DFT results

Within DFT-r2SCAN, CoAl31O48 in R3 is found to have a formation energy of -3.24 eV atom⁻¹.